Computed values

## Ti5O2, (001) film, about 8 Å thick, with Zr for the outermost Ti
HSE06 hybrid DFT results
density of states N(E) averaged over approximately EF ± 0.2 eV: 0.443 states/eV per atom